DFT results

Compound & Space group & Method & Remark & Result \\
\hline
barium calcium titanium oxide BaCaTi$_{2}$O$_{6}$ & Amm2 & GGA-PBEsol & doubtful & directional harmonic mean hole mass ⟨1/m$_{h}$*⟩⁻¹ 1.264 m0 \\
Mo2S3Te & P3m1 & PBE+rVV10L & doubtful: it includes the strain energy of another functional's geometry & heat of formation -0.7 eV/atom \\